Computed values

Q: What does r²SCAN give for tetragonal MgAu4 intermetallic in I4/m?
A: The mean Bader charge (Mg) is 1.66 e and the mean Bader charge (Au) is -0.41 e.